{"formula": "gas-phase reaction e + AsO₂H → As(O)H + O⁺ + 2e", "xc": "PBE0-D3(BJ)//ωB97X-D3(BJ)", "remark": "not checked against measurements", "thermochemical threshold energy at 0 K [eV]": 17.37}
{"formula": "clean Cu₂O(111)", "case": "ordered monolayer of the carboxylic acid C7H5F9O2 (R-COOH → RCOO* + H*, R = 1H,1H,2H,2H-perfluorohexyl, H* on a surface anion), 3.23 molecules per nm², 1 per cell", "xc": "r2SCAN+rVV10 on rev-vdW-DF2 geometries", "remark": "this kind of calculation missed its lab check; such changes were mostly too negative; a non-stoichiometric surface may be more stable; protons moved, so the layer isn't quite the equation's product; includes a rearrangement of the surface", "change in work function on coating (the step in the vacuum level, with no band bending) [eV]": 0.21}
{"formula": "Kr–Ag pair (neutral atoms, isolated)", "case": "lowest electronic state found, classical scattering by the repulsive part of the potential, by centre-of-mass energy", "xc": "scalar-relativistic PBE0", "remark": "not checked against measurements", "momentum-transfer cross section (at 100 eV) [Å²]": 4.74, "momentum-transfer cross section (at 300 eV) [Å²]": 3.04, "momentum-transfer cross section (at 1000 eV) [Å²]": 1.72, "momentum-transfer cross section (at 3000 eV) [Å²]": 0.893}
{"formula": "Ru self-diffusion along the (101̄2)[12̄10] STGB in hcp Ru", "xc": "r2SCAN", "remark": "this method missed its lab check", "activation energy including any defect formation (along [1-210]) [eV]": 3.65, "activation energy including any defect formation (along [10-1-1]) [eV]": 4.13}
{"formula": "MoO(OH)* → MoO₂* + H* on the Si-terminated Mo₃Si(110) surface", "xc": "harmonic transition-state theory on rev-vdW-DF2", "remark": "this method missed its lab check on barriers", "log10 of the forward rate constant in s⁻¹ (200 °C)": 5.1, "log10 of the forward rate constant in s⁻¹ (300 °C)": 6.5, "log10 of the forward rate constant in s⁻¹ (400 °C)": 7.5, "log10 of the backward rate constant in s⁻¹ (300 °C, per site at unit coverages)": 3.3}
{"formula": "GaP (gallium(III) phosphide)", "sg": "F4̄3m, cubic", "case": "in tension along [111], other stresses relaxed", "xc": "RPBE", "remark": "not checked against measurements", "engineering tensile strain at the peak stress [%]": 14.2}
{"formula": "amorphous In-Ga-Zn-O (In:Ga:Zn = 1:1:4)", "case": "O atom (bonded to 1 Ga and 2 Zn; to 1 Ga and 3 Zn without the defect; 3.63 Å from the defect) at interstitial H (charge -1; as a hydroxyl; nearest metals In at 2.4 Å, Zn at 2.5 Å, In at 2.6 Å, Zn at 2.6 Å and Ga at 3.5 Å)", "xc": "r2SCAN", "remark": "such values missed their lab check; a learned potential made the glass; it may ionize in a larger cell; metals trap two of the electrons, and in HSE06 such forms are almost never as stable as charge +1", "quadrupole coupling C_Q of ¹⁷O [MHz]": -4.18, "field-gradient asymmetry η": 0.62}
{"formula": "bare, unpassivated (001) surface of the C54 polymorph of TiSi₂", "case": "C atom (bonded to 3 H and C, and to Ti of the surface) of intact adsorbed AlEt3, coverage 0.64 per nm²", "xc": "r2SCAN ΔSCF on r2SCAN+rVV10 geometries", "remark": "not checked against measurements; the thin slab distorts; the surface is metastable, as it has a lower form", "core-level C 1s binding-energy shift (relative to C bonded to 3 H and C in gaseous AlEt3, after adding the adsorbate-free surface's work function) [eV]": -1.65, "initial-state part of the C 1s shift (relative to C bonded to 3 H and C in gaseous AlEt3, after adding the adsorbate-free surface's work function) [eV]": 0.94, "final-state (screening) part of the C 1s shift (relative to C bonded to 3 H and C in gaseous AlEt3, after adding the adsorbate-free surface's work function) [eV]": -2.59}